Calculated properties

CCSD(T)//ωB97X-D3(BJ) gives the gas-phase dissociative ionization e⁻ + SnMe3Et → SnMe2Et + CH3⁺ + 2 e⁻ (remark: not checked against measurements) a minimum energy thermochemically required for the reaction at 0 K of 12.81 eV.
ωB97M-V//ωB97X-D3(BJ) gives the gas-phase dissociative ionization e⁻ + GaMe2(hmds) → GaMe(hmds) + CH3⁺ + 2 e⁻ (hmds: bis(trimethylsilyl)amido) (remark: not checked against measurements) a minimum energy thermochemically required for the reaction at 0 K of 12.97 eV.
CCSD(T)//ωB97X-D3(BJ) predicts that the gas-phase ion-pair formation e⁻ + Ir(dmae) → Ir⁻ + dmae⁺ (rearranged) + e⁻ (dmae: 2-dimethylaminoethoxo) (remark: not checked against measurements) has a minimum energy thermochemically required for the reaction at 0 K of 6.60 eV.
ωB97M-V//ωB97X-D3(BJ) gives the gas-phase dissociative ionization e⁻ + ScCp2H → ScCpH + Cp⁺ + 2 e⁻ (remark: not checked against measurements) a minimum energy thermochemically required for the reaction at 0 K of 12.67 eV.
CCSD(T)//ωB97X-D3(BJ) gives the gas-phase dissociative electron attachment e⁻ + Sb(SiMe3)Cl2 → Sb(SiMe3)Cl⁻ + Cl (remark: not checked against measurements) a minimum energy thermochemically required for the reaction at 0 K of 1.49 eV.
CCSD(T)//ωB97X-D3(BJ) gives the gas-phase ion-pair formation e⁻ + GeMe3(NHMe) → GeMe3⁻ + NHMe⁺ (rearranged) + e⁻ (remark: not checked against measurements) a minimum energy thermochemically required for the reaction at 0 K of 8.28 eV.
PBE0-D3(BJ)//ωB97X-D3(BJ) gives the gas-phase ion-pair formation e⁻ + Cu(MeCp)2 → Cu(MeCp)⁺ + MeCp⁻ + e⁻ (remark: not checked against measurements) a minimum energy thermochemically required for the reaction at 0 K of 7.78 eV.
ωB97M-V//ωB97X-D3(BJ) predicts that the gas-phase DEA channel WOCl4(thf) + e⁻ → WOCl4⁻ + THF (thf: tetrahydrofuran) (remark: not checked against measurements) has a minimum energy thermochemically required for the reaction at 0 K of -2.92 eV.
B2GP-PLYP-D3(BJ)//ωB97X-D3(BJ) gives the gas-phase ion-pair formation e⁻ + MnCp(CO)(NCMe) → Mn(CO)(NCMe)⁺ (rearranged) + Cp⁻ + e⁻ (NCMe: acetonitrile) (remark: not checked against measurements; a ground state's spin is unsure; spin-contaminated) a minimum energy thermochemically required for the reaction at 0 K of 6.65 eV.
PBE0-D3(BJ)//ωB97X-D3(BJ) predicts that the gas-phase dissociative electron attachment e⁻ + YCp2H → YCpH⁻ + Cp (remark: not checked against measurements) has a minimum energy thermochemically required for the reaction at 0 K of 3.94 eV.
CCSD(T)//ωB97X-D3(BJ) gives the gas-phase ion-pair formation e⁻ + HfH(NMe2)2 → HfH(NMe2)⁻ + NMe2⁺ (rearranged) + e⁻ (remark: not checked against measurements) a minimum energy thermochemically required for the reaction at 0 K of 9.50 eV.
r2SCAN-D4//ωB97X-D3(BJ) predicts that the gas-phase dissociative ionization e⁻ + Hf(OMe)4(SMe2) → Hf(OMe)3(SMe2)⁺ + OCH3 + 2 e⁻ (remark: not checked against measurements) has a minimum energy thermochemically required for the reaction at 0 K of 9.05 eV.
r2SCAN-D4//ωB97X-D3(BJ) predicts that the gas-phase dissociative ionization e⁻ + Pt(CO)2(NMe3) → Pt(CO)2 + NMe3⁺ + 2 e⁻ (remark: not checked against measurements) has a minimum energy thermochemically required for the reaction at 0 K of 8.24 eV.
CCSD(T)//ωB97X-D3(BJ) predicts that the gas-phase dissociative ionization e⁻ + BBr3(PMe3) → BBr3 + PMe3⁺ + 2 e⁻ (remark: not checked against measurements) has a minimum energy thermochemically required for the reaction at 0 K of 9.40 eV.
r2SCAN-D4//ωB97X-D3(BJ) predicts that the gas-phase dissociative electron attachment e⁻ + BMe2(Me-amd) → BMe2⁻ + Me-amd (Me-amd: N,N'-dimethylacetamidinato) (remark: not checked against measurements) has a minimum energy thermochemically required for the reaction at 0 K of 4.91 eV.
B2GP-PLYP-D3(BJ)//ωB97X-D3(BJ) predicts that the gas-phase dissociative ionization e⁻ + Co(vtms)(CO)2(NO) → Co(CO)2(NO) + SiMe3(vinyl)⁺ + 2 e⁻ (vtms: vinyltrimethylsilane) (remark: not checked against measurements) has a minimum energy thermochemically required for the reaction at 0 K of 10.52 eV.